DFT results

[DFT-r2SCAN] Ru2SrGeN (space group No. 63) (remark: metallic, and in good metals electrons carry most of the heat): Pugh's ratio B/G = 2.32, speed of longitudinal sound waves = 5.52 km s⁻¹, transverse sound velocity = 2.89 km s⁻¹, Debye-averaged speed of sound = 3.23 km s⁻¹, Debye temperature θ_D = 379 K, κ_L,min = 0.98 W/(m K)